First-principles data

HSE06 gives the F_i defect in α-quartz GeO2 in P3121 (remark: this charge state isn't settled) a distance from the F atom to its nearest neighbour, Ge (charge +1) of 1.84 Å, a distance from the F atom to its nearest neighbour, Ge (charge 0) of 1.81 Å and a distance from the F atom to its nearest neighbour, Ge (charge -1) of 1.98 Å.